When the band of the W-O stretch of OH bonded to Ga and W (one mode per cell) at the reacting site after the step O-WF5* + H2O → O-WF4(OH)* + HF (earlier: WF6 binds at O-H and loses F as HF) on a-InGaZnO4 with 6.9 surface OH sites per nm² (cell covering 1.2 square nanometres) is calculated with r²SCAN+rVV10 (remark: one small patch, and a learned potential made the glass; the product may have lower forms), the ⟨d⟩ of the stretching bonds is 2.093 angstrom, the longitudinal Cartesian force constant between the bonded atoms is 6.0 eV/Å² and the contribution of the assigned motion to the band is 54 %. We ran rev-vdW-DF2 on the band of the antisymmetric C-H stretch of CH3 bonded to two Al (the higher in wavenumber of 2 such; one mode per cell) at the reacting site after the step O-SiMe3* + Al2Me6 → O-Al2Me5* + SiMe4 (earlier: SiMe3(NMe2) binds at O-H and loses NMe2 as HNMe2) on α-cristobalite SiO2(101) with 4.9 single silanols per nm² (1.6 nm² cell) (remark: the product may have lower forms) and found that its ⟨d⟩ of the stretching bonds is 1.102 angstrom. We ran rev-vdW-DF2 on the band of the Mo-Cl stretch of Cl bonded to Mo (mixed with the Hf-O stretch of O bonded to Hf and Mo; one mode per cell) at the reacting site before the step O-H* + O-MoO2Cl* → (O)2MoO2* + HCl (earlier: MoO2Cl2 binds at O-H and loses Cl as HCl) on hydroxylated m-HfO2(-111) with 2.3 terminal and 2.3 bridging OH groups per nm² (cell covering 1.3 square nanometres) (remark: other bonds also changed, which the equation doesn't show) and found that its ⟨d⟩ of the stretching bonds is 2.274 angstrom. When the band of the O-H stretch of weakly hydrogen-bonded OH bonded to three La (one mode per cell) at the reacting site after the step O-H* + O-HfCl3* → (O)2HfCl2* + HCl (earlier: HfCl4 binds at O-H and loses Cl as HCl) on hydroxylated hexagonal La2O3(0001) surface with 10.0 OH/nm² (cell covering 1.2 square nanometres) is calculated with r²SCAN+rVV10 (remark: one of several forms of this termination; the product may have lower forms), the ⟨d⟩ of the stretching bonds is 0.963 angstrom, the longitudinal Cartesian force constant between the bonded atoms is 48.9 eV/Å² and the H-bond length d(H···O) is 2.28 angstrom.